Computed values

formula & space group & case & theory & remark & result \\
\hline
gallium nitride & - & manganese atom occupying a gallium lattice site complexed with interstitial gallium & HSE06 & Mn_Ga–Ga_i(+2) has rearranged away from the named sites & binding energy (positive if they attract) (Fermi level at the valence band's top) 0.76 eV; binding energy (positive if they attract) (Fermi level at mid-gap) 3.66 eV \\
columbite-type magnesium metavanadate & Pbcn & magnesium monovacancy & r²SCAN with HSE06 band edges & - & unpaired electrons (charge +4) 0.00; unpaired electrons (charge +3) 1; unpaired electrons (charge +2) 2; unpaired electrons (charge -2) 0.00 \\
ZnMn2O4 & I41/amd & neutral Mn vacancy, Mn-rich & r²SCAN+U & - & change of net moment 5 μB \\
MoF3 & R-3c & (0001) surface, ending in half a plane of F over Mo & r²SCAN+U & - & moment within spheres of topmost atoms (Mo) 1.56 μB \\
Mg$_{3}$VCl$_{8}$ & R$\bar{3}$m & - & r²SCAN+U+rVV10 & - & volume 22 Å³ per atom \\
Sr3CaIrO6 & R-3c & (02-21) surface, ending in O over SrCaO (out of SrCaO2) and O, from the bulk band edges & r²SCAN & - & ionization energy 2.9 eV \\
Na$_{3}$DyCl$_{6}$ & P2$_{1}$/c & calcium atom occupying a dysprosium lattice site, in the growth regime where the defect forms most readily & r²SCAN+rVV10 with HSE06 band edges & further charges may be stable & formation energy with Fermi level in mid gap -0.12 eV \\
Na$_{5}$VO$_{5}$(111) & Pbcm & top layer a half layer of Na$_{4}$O$_{2}$, then 2 Na, from the bulk band edges & r²SCAN & - & electron affinity 0.9 eV \\